compound, space group, case, theory, remark, result
α-Al2O3, R-3c, "Ga on Al's site next to interstitial O, charge +1, spin 1/2, about C1 symmetry, nucleus: O with 4 Al at 1.85 to 2.05 Å, 2.26 Å from the atom with the most spin", DD-PBE0 on HSE06 geometries, -, isotropic ¹⁷O hyperfine coupling a -27.8 MHz; axial ¹⁷O hyperfine coupling b (A∥ = a + 2b) -18.2 MHz; quadrupole coupling eQVzz/h of ¹⁷O 1.87 MHz; net spin on the atom (in its Voronoi cell) 0.101 electrons
monoclinic HfO2, No. 14, "substitutional Ta impurity at the Hf site paired with a N interstitial (Ta_{Hf}–N_{i}), charge -3, spin 1/2, about C1 symmetry, nucleus: O with 1 Ta at 2.00 Å and 2 Hf at 2.03 Å, 2.0 Å from the atom with the most spin", DD-PBE0 on HSE06 geometries, -, isotropic ¹⁷O hyperfine coupling a -0.48 MHz; axial ¹⁷O hyperfine coupling b (A∥ = a + 2b) -3.69 MHz; quadrupole coupling eQVzz/h of ¹⁷O 2.10 MHz; net spin on the atom (in its Voronoi cell) 0.035 electrons
α-quartz SiO2, P3221, "C on O's site next to interstitial Na, charge 0, spin 1/2, about C1 symmetry, nucleus: O with 2 Si at 1.61 to 1.62 Å, 2.79 Å from the atom with the most spin", r2SCAN on HSE06 geometries, in a test radical the isotropic part was over 25% off the all-electron value, isotropic ¹⁷O hyperfine coupling a -5.05 MHz; axial ¹⁷O hyperfine coupling b (A∥ = a + 2b) -5.60 MHz
tetragonal SrTiO3, No. 140, "substitutional Ni impurity at the Ti site (Ni_{Ti}), charge -2, spin 1, about C4h symmetry, nucleus: O with 1 Ti at 1.82 Å, 1 Ni at 2.04 Å and 4 Sr at 2.70 to 2.76 Å, 2.04 Å from the atom with the most spin, mean of 6 alike", HSE06, some of the distortion may be the host's own, isotropic ¹⁷O hyperfine coupling a -24.6 MHz; axial ¹⁷O hyperfine coupling b (A∥ = a + 2b) -3.69 MHz; quadrupole coupling eQVzz/h of ¹⁷O -1.03 MHz; field-gradient asymmetry η 0.02; net spin on the atom (in its Voronoi cell) 0.034 electrons; net s spin on the atom (in its PAW sphere) 0.006 electrons
ordered Hf0.5Zr0.5O2, No. 7, "substitutional F impurity at the O site paired with a substitutional Y impurity at the Hf site (F_{O}–Y_{Hf}), polar orthorhombic phase, Hf and Zr in alternate (001) planes, charge +1, spin 1/2, on the O site with 2 Hf and 1 Zr at a mean 2.11 Å, about C1 symmetry, nucleus: O with 2 Zr at 2.09 to 2.16 Å and 1 Hf at 2.16 Å, 2.73 Å from the atom with the most spin", HSE06, "a lower, rearranged state exists", isotropic ¹⁷O hyperfine coupling a -6.46 MHz; axial ¹⁷O hyperfine coupling b (A∥ = a + 2b) -6.44 MHz; quadrupole coupling eQVzz/h of ¹⁷O 0.79 MHz; field-gradient asymmetry η 0.67; net spin on the atom (in its Voronoi cell) 0.036 electrons; net s spin on the atom (in its PAW sphere) 0.001 electrons
monoclinic ZrO2, P21/c, "Cl on O's site next to Ta on Zr's site, charge 0, spin 1, on the O site with 3 Zr at a mean 2.09 Å, about C1 symmetry, nucleus: O with 1 Ta at 2.10 Å and 3 Zr at 2.14 to 2.27 Å, 2.1 Å from the atom with the most spin", DD-PBE0 on HSE06 geometries, -, isotropic ¹⁷O hyperfine coupling a 0.65 MHz; axial ¹⁷O hyperfine coupling b (A∥ = a + 2b) -3.24 MHz; quadrupole coupling eQVzz/h of ¹⁷O -1.06 MHz; net spin on the atom (in its Voronoi cell) 0.092 electrons
cubic Y2O3, Ia-3, "N on O's site next to Si on Y's site, charge +3, spin 1/2, on the Y site with 6 O at a mean 2.28 Å, about C1 symmetry, nucleus: O with 1 Si at 1.66 Å and 3 Y at 2.35 to 2.59 Å, 2.61 Å from the atom with the most spin", HSE06, -, isotropic ¹⁷O hyperfine coupling a -4.57 MHz; axial ¹⁷O hyperfine coupling b (A∥ = a + 2b) -3.24 MHz; quadrupole coupling eQVzz/h of ¹⁷O -3.12 MHz; field-gradient asymmetry η 0.26; net spin on the atom (in its Voronoi cell) 0.018 electrons; net s spin on the atom (in its PAW sphere) 0.001 electrons
ZrSiO4, No. 141, "substitutional P impurity at the Si site (P_{Si}), charge -2, spin 1/2, about C1 symmetry, nucleus: O with 1 P at 1.66 Å and 2 Zr at 2.10 to 2.22 Å, 1.66 Å from the atom with the most spin", HSE06, this charge is never the stable one, isotropic ¹⁷O hyperfine coupling a -55.9 MHz; axial ¹⁷O hyperfine coupling b (A∥ = a + 2b) -15.1 MHz; quadrupole coupling eQVzz/h of ¹⁷O -3.14 MHz; field-gradient asymmetry η 0.49; net spin on the atom (in its Voronoi cell) 0.101 electrons; net s spin on the atom (in its PAW sphere) 0.006 electrons
c-In2O3, -, "substitutional Ga impurity at the In site paired with a substitutional Zn impurity at the In site (Ga_{In}–Zn_{In}), charge 0, spin 1/2, on the In site with 6 O at a mean 2.18 Å and the In site with 6 O at a mean 2.19 Å, about C1 symmetry, nucleus: O with 4 In at 2.13 to 2.27 Å, 2.71 Å from the atom with the most spin", DD-PBE0 on HSE06 geometries, "a lower, rearranged state exists", isotropic ¹⁷O hyperfine coupling a -8.06 MHz; axial ¹⁷O hyperfine coupling b (A∥ = a + 2b) -10.9 MHz; quadrupole coupling eQVzz/h of ¹⁷O -1.28 MHz; net spin on the atom (in its Voronoi cell) 0.059 electrons
hexagonal La2O3, No. 164, "substitutional Zr impurity at the La site paired with an O interstitial (Zr_{La}–O_{i}), charge +2, spin 1/2, about C1 symmetry, nucleus: O with 1 O at 1.33 Å, 1 Zr at 2.33 Å and 3 La at 2.57 to 2.97 Å, part of the defect and with the most spin", HSE06, -, isotropic ¹⁷O hyperfine coupling a -47.2 MHz; axial ¹⁷O hyperfine coupling b (A∥ = a + 2b) -87.4 MHz; net spin on the atom (in its Voronoi cell) 0.474 electrons; net s spin on the atom (in its PAW sphere) 0.009 electrons; net p spin on the atom (in its PAW sphere) 0.418 electrons
hafnon (HfSiO4), -, "substitutional Al impurity at the Si site paired with an O monovacancy (Al_{Si}–V_{O}), charge 0, spin 1/2, about Cs symmetry, nucleus: O with 1 Si at 1.65 Å and 2 Hf at 2.15 to 2.24 Å, 3.85 Å from the atom with the most spin", PBEsol on HSE06 geometries, -, isotropic ¹⁷O hyperfine coupling a -11.1 MHz; axial ¹⁷O hyperfine coupling b (A∥ = a + 2b) -1.96 MHz; net spin on the atom (in its Voronoi cell) 0.051 electrons
beta-Ga2O3, No. 12, "substitutional Al impurity at the Ga site paired with a substitutional Fe impurity at the Ga site (Al_{Ga}–Fe_{Ga}), charge +1, spin 2, on the Ga site with 6 O at a mean 2.00 Å and the Ga site with 6 O at a mean 2.00 Å, about C1 symmetry, nucleus: O with 2 Ga at 1.87 to 1.99 Å, 1 Al at 1.97 Å and 1 Fe at 2.18 Å, 2.18 Å from the atom with the most spin", PBEsol on HSE06 geometries, the ground state is unsure, isotropic ¹⁷O hyperfine coupling a -12.1 MHz; axial ¹⁷O hyperfine coupling b (A∥ = a + 2b) -4.05 MHz; quadrupole coupling eQVzz/h of ¹⁷O -2.46 MHz; net spin on the atom (in its Voronoi cell) 0.098 electrons
rutile GeO2, No. 136, "substitutional As impurity at the Ge site paired with an O monovacancy (As_{Ge}–V_{O}), charge 0, spin 1/2, about Cs symmetry, nucleus: O with 2 Ge at 1.83 to 1.92 Å and 1 As at 1.97 Å, 1.92 Å from the atom with the most spin", r2SCAN on HSE06 geometries, this charge is never the stable one; in a test radical the isotropic part was over 25% off the all-electron value, isotropic ¹⁷O hyperfine coupling a -28.2 MHz; axial ¹⁷O hyperfine coupling b (A∥ = a + 2b) -14.7 MHz
ZnO, -, "substitutional Cu impurity at the Zn site paired with a substitutional N impurity at the O site (Cu_{Zn}–N_{O}), charge +3, spin 1/2, about Cs symmetry, nucleus: O with 1 Cu at 1.81 Å and 3 Zn at 1.96 to 2.02 Å, 2.84 Å from the atom with the most spin, mean of 2 alike", HSE06, may be spin-contaminated, isotropic ¹⁷O hyperfine coupling a 6.28 MHz; axial ¹⁷O hyperfine coupling b (A∥ = a + 2b) 8.39 MHz; quadrupole coupling eQVzz/h of ¹⁷O -1.80 MHz; field-gradient asymmetry η 0.12; net spin on the atom (in its Voronoi cell) -0.047 electrons; net s spin on the atom (in its PAW sphere) -0.001 electrons
rutile SnO2, P42/mnm, "Cr on Sn's site, charge +1, spin 1/2, about D2h symmetry, nucleus: O with 3 Sn at 2.04 to 2.09 Å, 3.79 Å from the atom with the most spin, mean of 4 alike", PBEsol on HSE06 geometries, the ground state is unsure, isotropic ¹⁷O hyperfine coupling a -5.80 MHz; axial ¹⁷O hyperfine coupling b (A∥ = a + 2b) -1.16 MHz; quadrupole coupling eQVzz/h of ¹⁷O 6.59 MHz; net spin on the atom (in its Voronoi cell) 0.005 electrons
InP, -, "substitutional O impurity at the P site paired with a substitutional S impurity at the P site (O_{P}–S_{P}), charge +1, spin 1/2, about Cs symmetry, nucleus: O with 4 In at 2.30 to 2.31 Å, part of the defect, 2.31 Å from the atom with the most spin", HSE06, this charge is never the stable one, isotropic ¹⁷O hyperfine coupling a -337 MHz; axial ¹⁷O hyperfine coupling b (A∥ = a + 2b) -1.34 MHz; quadrupole coupling eQVzz/h of ¹⁷O -0.18 MHz; field-gradient asymmetry η 0.47; net spin on the atom (in its Voronoi cell) 0.101 electrons; net s spin on the atom (in its PAW sphere) 0.035 electrons